Compound  Symmetry  Case  Theory  Mean nearest-neighbor separation [angstrom]  Thickness excluding van der Waals radii [angstrom]  Mean layer spacing [angstrom]
ZrSeTe  R3m  two-dimensional (2D) nanosheet, 3-layer slab  PBE+D3(BJ)  2.768  16.91  6.678